Au4HfZn in C2/m, #12 was studied in r2SCAN, where its mean atomic volume equals 17.5 Å3/atom.